Simulation summary

[r2SCAN] La17ScZn17GeSi18 (space group Pmm2, no. 25): formation energy = -0.71 eV per atom
[r2SCAN] (011) Ta3MoNi2 surface (space group Fmm2, no. 42), NM calculation: surface energy = 3.01 J/m²
[HSE06] LiCa2ZnAsTe2 (space group R3m): theoretical least direct gap = 1.56 eV, theoretical band gap with spin-orbit coupling = 1.35 eV, density = 4.43 g/cm³, energy above competing phases = 38 meV/atom
[r2SCAN] CrAs2 (space group C2/m, no. 12), NM calculation: density = 7.40 g/cm³, cohesive energy = 3.09 eV/atom, states at Fermi level = 0.337 per eV per atom
[r2SCAN] GeAs (space group Cmc2_1, no. 36): density = 4.60 g/cm³, cohesive energy = 3.43 eV/atom; vs experiment: GeAs (tetragonal high-pressure phase (distorted NaCl), quenched, I4mm): density = 6.1 g/cm³ (X-ray density)
[r2SCAN] (010) Si15BC16 surface (space group Cm, no. 8): surface energy = 2.65 J/m²
[PET-MAD, in a cluster expansion on structures that the potential relaxed and DFT didn't] TiPt5Si (space group P4/mmm, no. 123), pair: Pt Ti (remark: or higher): disordering temperature by a learned potential's cluster expansion = 4000 K, temperature of full disorder by a learned potential's cluster expansion = 4000 K
[G0W0 with spin-orbit coupling] AgAu3Sc4O8 (space group P6_3/mmc, no. 194): theoretical band gap = 3.29 eV
[r²SCAN+rVV10] Ca2MgTe3 (space group Cmc2_1, no. 36): density = 4.49 g/cm³, energy above competing phases = 41 meV/atom, cohesive energy = 3.88 eV/atom
[G0W0 from HSE06] otavite (CdCO3) (space group R-3c), start: HSE06: least direct gap by G0W0 from HSE06 = 7.08 eV, excess of the least direct gap over the band gap by G0W0 from HSE06 = 0.88 eV
[r2SCAN] RbScO2 (space group P6_3/mmc, no. 194): hole self-trapping energy = 0.49 eV, depth of the self-trapped hole's level = 1.50 eV
[r²SCAN+rVV10] Na6O(SO4)2 (space group Fm-3m, no. 225): hole self-trapping energy = 0.86 eV, depth of the self-trapped hole's level = 1.81 eV
[r2SCAN] Ni8Zn3Ga3Sn10 (space group R3m, no. 160): density = 8.04 g/cm³, energy above competing phases = 26 meV/atom, cohesive energy = 3.64 eV/atom, states at Fermi level = 0.33 per eV per atom
[r2SCAN] LiBeVO4 (space group I-4, no. 82): bulk modulus = 63 GPa
[r2SCAN] CsC8 (space group Fddd, no. 70): bulk modulus = 104 GPa
[r²SCAN+rVV10] NaInO2 (space group R-3m, no. 166): density = 5.77 g/cm³, energy above competing phases = -181 meV/atom, cohesive energy = 4.30 eV/atom